When CuNiZn2 [P4/mmm] is calculated with r²SCAN, the lowest optical phonon frequency at Γ (imaginary shown as negative) is 136.1 1/cm.